HSE06 gives Ta₈Nb₅ (space group P1̄) a density of states N(E) averaged over approximately E_F ± 0.4 eV of 1.071 states/eV per atom. PBEsol predicts that Sr₃InO (space group P6₃/mmc) has a lowest optical phonon frequency at Γ (imaginary shown as negative) of 21.56 1/cm. PBEsol gives a neutral Al self-interstitial in MgAl₂Se₄ (space group I4̄) (35-atom cell, from the pure elements) an E_form of 2.9 eV. PBEsol gives the neutral In vacancy (next to 1 Ga, 7 In and 5 Mg) in Mg₆In₈Ga (space group R3̄) (30-atom cell) a density of states N(E) averaged over approximately E_F ± 0.4 eV of 0.421 states/eV per atom. r2SCAN+SOC gives the (001) surface of Ca3Ir2Zn3 (space group Cmcm) (7.4 Å film) (remark: doubtful: it includes the strain energy of another functional's geometry) a γ_surf of 0.9 J/m2. HSE06 predicts that a Zn-on-Pt substitution in Sc₄RhPt₂Pd (space group R3̄m) (1 in 8) has a density of states N(E) averaged over approximately E_F ± 0.4 eV of 0.433 states/eV per atom. PBEsol gives MgLaPdSi₂(100) (space group I4̄m2) (8.3 Å film) a work function Φ of 3.7 eV. r²SCAN gives ScRu₂CoGa₄(112̄0) (space group R3̄m) (6.4 Å film) a γ_surf of 1.5 J/m2. PBEsol predicts that InAl₂P₂As(100) (space group I4̄m2) (8.0 Å film) has a γ_surf of 0.8 J/m2. LDA predicts that a Te-on-I substitution in a sheet of RhClI₂ (1 in 16) (remark: doubtful) has a CBM depth below vacuum of 5.2 eV. r²SCAN predicts that Mg2Ti4CN (space group P-3m1) has a density of states N(E) averaged over approximately E_F ± 0.4 eV of 0.638 states/eV per atom. RS-DDH gives S substituting for Cl in K2MnCl6 (space group Fm-3m) (1 in 24) a total magnetization of the cell of 13 Bohr magnetons and a maximum local spin moment of 3.288 Bohr magnetons. PBEsol predicts that the neutral Ni vacancy in Ni₃Cu₃S₈ (space group R3̄m) (28-atom cell, from the pure elements) has an E_form of 2.9 eV. HSE06 gives Mg4Te3S (space group Amm2) an average bond length from S to its 4 closest atoms of 2.522 Å. PBEsol+DMFT predicts that a Cu-on-Fe substitution (next to 4 Fe and 4 Ge) in inverse Heusler Fe₂CoGe (12.5% Cu) has a max. long-lived d moment (PM state) of 2.474 Bohr magnetons and a largest instantaneous d-shell moment m_inst of 2.688 Bohr magnetons. rVV10 gives CaMg₆Y₂(112̄0) (space group P6/mmm) (13.5 Å film) a work function Φ of 3.8 eV. r²SCAN predicts that a neutral Mg-on-Sr antisite in BaSrMgTaO₆ (space group F4̄3m) (40-atom cell, from the pure elements) has an E_form of 2.7 eV. r²SCAN gives InSb (space group P3m1) a computed occupied-unoccupied gap of 0.051 eV. BEEF-vdW gives a neutral Ni vacancy in Co2Ni3Cu (space group P-3m1) (36-atom cell) a density of states N(E) averaged over approximately E_F ± 0.4 eV of 1.226 states/eV per atom, a spin polarization near the Fermi level of -68.56 %, a total magnetization of the cell of 29.85 Bohr magnetons and a maximum local spin moment of 1.743 Bohr magnetons. r²SCAN predicts that CaMgCu (space group P4/nmm) has a length of lattice vector a of 4.269 Å, a c lattice constant of 7.592 Å, a D_calc of 3.070 g/cm^3, an average distance from each atom to its closest neighbor of 2.883 Å and a minimum nearest-neighbour distance of 2.742 Å. r2SCAN+rVV10 predicts that CoCuIn₂ (space group P4/mmm) has a density of states N(E) averaged over approximately E_F ± 0.4 eV of 0.383 states/eV per atom and a maximum local spin moment of 1.148 Bohr magnetons. PBEsol+DMFT predicts that the neutral Cu vacancy in YCuMnGe₂ (space group I4̄m2) (25-atom cell) has a max. long-lived d moment (PM state) of 3.215 Bohr magnetons and a largest instantaneous d-shell moment m_inst of 3.423 Bohr magnetons. r2SCANh predicts that RaFAt (space group P4/nmm) has a computed maximum bandgap in the neighbourhood of the Fermi energy of 4.306 eV and a computed occupied-unoccupied gap of 4.306 eV. mBEEF predicts that Au₅In₂(110) (space group C2/c) (9.6 Å film) has a density of states N(E) averaged over approximately E_F ± 0.2 eV of 0.311 states/eV per atom.